Simulation summary

[r2SCAN+rVV10] one Ag atom on a defect-free, freestanding hexagonal SiO2 bilayer, transition state for permeation through the layer: deformation energy, E_def, of the 2D sheet = 0.13 eV
[r2SCAN+rVV10] one Zn atom on free-standing monolayer h-BN with a four-atom hole (one N and its three neighbours) whose 6 rim atoms are replaced by O, at the transition state for passing through: deformation energy, E_def, of the 2D sheet = 0.09 eV
[r2SCAN+rVV10] single Ni atom on freestanding 1H-phase MoS2 monolayer with both S atoms removed from each of two neighbouring columns, transition state for permeation through the layer: deformation energy, E_def, of the 2D sheet = 2.60 eV
[rev-vdW-DF2] K single atom + V_S(top) in free-standing 1H-NbS2 monolayer, transition state for permeation through the layer: deformation energy, E_def, of the 2D sheet = 4.62 eV
[r2SCAN+rVV10] one Sr atom on free-standing pristine monolayer 1T-PtSe2, at the transition state for passing through: deformation energy, E_def, of the 2D sheet = 6.71 eV
[r2SCAN+rVV10] one Au atom on free-standing pristine monolayer h-BN, at 2% biaxial tension, at the transition state for passing through: deformation energy, E_def, of the 2D sheet = 11.29 eV
[r2SCAN+rVV10] lone ruthenium atom on a free-standing one-layer 1T-PtS2 membrane with two S vacancies, one in each face and as near each other as possible, transition state for permeation through the layer: deformation energy, E_def, of the 2D sheet = 1.74 eV
[r2SCAN+rVV10] single Pd atom on freestanding pristine monolayer PtSe2 in the 1T phase, transition state for permeation through the layer: deformation energy, E_def, of the 2D sheet = 4.95 eV
[r2SCAN+rVV10] one Y atom on defect-free freestanding single-layer 1H-MoTe2, transition state for permeation through the layer: deformation energy, E_def, of the 2D sheet = 3.99 eV
[r2SCAN+rVV10] one Mg atom on substrate-free monolayer 1H-WSe2 with an isolated O_Se point defect in the top Se sublayer, transition state for permeation through the layer: deformation energy, E_def, of the 2D sheet = 5.84 eV
[r2SCAN+rVV10] isolated O atom on suspended pristine monolayer h-BN, at the penetration transition state (remark: bonds of the sheet break open): membrane deformation energy = 6.51 eV, magnetic moment from the integrated net spin density = 0.00 μB
[r2SCAN+rVV10] one Ti atom on suspended single-layer h-BN with a 21.8° tilt GB made of 5-7 rings, N-N bonded, transition state for permeation through the layer (remark: a lower path may be missing; the highest hop lies on one face, not in the crossing): deformation energy, E_def, of the 2D sheet = 0.71 eV